Simulation summary

| compound | symmetry | system | method | remark | result |
|---|---|---|---|---|---|
| (110)-oriented NbRu5Si4 surface | P4/mmm, tetragonal | 6.2 Å thick layer | GGA-PBEsol | - | WF 4.78 eV |
| (10-10)-oriented Y3RuGa3Ge2 surface | P-62m, hexagonal | 6.0 Å thick layer | MS-PBEl | - | DOS within ~0.2 eV of EF 0.612 states/eV per atom |
| (110)-oriented MgZrPd2 surface | Fm-3m, cubic | 9.2 Å thick layer | r²SCAN | - | WF 3.92 eV |
| BaSi2 | P4332 | neutral Ba interstitial, 24-atom cell | r²SCAN | - | max. displacement of host atoms 3.116 angstrom |
| Pb8SSe7 | Pmmm | neutral S-on-Se antisite (site 3 of 4), 32-atom cell | HSE | - | calculated widest gap in the density of states around EF 0.790 eV; calculated HOMO-LUMO gap 0.790 eV |
| HfSiC2 | Pmc21, orthorhombic | - | HSE | - | V/N 12.6 Å3/atom |
| RhPdO2 delafossite | - | - | PET-OMat-S (machine-learned potential) | - | V/N 12.3 Å3/atom |
| geikielite (MgTiO3) | R-3, rhombohedral | substitutional iridium on the titanium site, 1-in-8 replacement | DFT-LDA | - | total spin magnetic moment of the cell 1 μB; largest atomic spin magnetic moment 0.438 μB |
| (010)-oriented Sn2GeSiO8 surface | Imm2, orthorhombic | 9.7 Å thick layer | HSEsol | - | ionization potential (IP) 8.36 eV |
| Mo6CuPt | Pm-3, cubic | - | HSE | doubtful | DOS within ~0.4 eV of EF 0.628 states/eV per atom |
| La2Pd6B | P-3m1 | - | SevenNet-0 (machine-learned potential) | - | wavenumber of the lowest-lying optical phonon at the Brillouin zone centre (negative if imaginary) 47.58 cm⁻¹ |
| Sn3Sb4 | C2/m, monoclinic | substitutional bismuth on the tin site (site 1 of 3), 1-in-18 replacement | PET-OMat-S (machine-learned potential) | - | energy of substitution 0.20 eV |
| RbNaPtAs2 | Cmcm, orthorhombic | substitutional selenium on the arsenic site, 1-in-16 replacement | r²SCAN | doubtful: the result may have an error that comes from the set-up or the analysis | mean distance between the dopant and its 3 nearest neighbours 2.683 angstrom |
| NiAsS | Pca21 | (010) surface, 16.8 Å film | DFT-LDA | - | DOS within ~0.2 eV of EF 0.606 states/eV per atom |
| Mo3Co2NiSi3 | P3m1, trigonal | - | GGA-PBEsol | - | c33 302.2 GPa; c44 37.65 GPa; ν (Hill average) 0.422; polycrystalline longitudinal sound velocity 5.893 km/s; aggregate shear-wave velocity VS 2.167 km/s; Debye characteristic temperature from elastic data 304.1 K |
| MoVS3Se | Pmm2, orthorhombic | - | DFT-LDA | - | DOS within ~0.4 eV of EF 0.545 states/eV per atom |